RbAl(SO$_4$)$_2$ [P$\bar{3}$m1] by r2SCAN -> 2p-projected electron count per O site in the occupied bands 5.0, band center ε_2p − E$_{VBM}$ of occupied O states -3.09 eV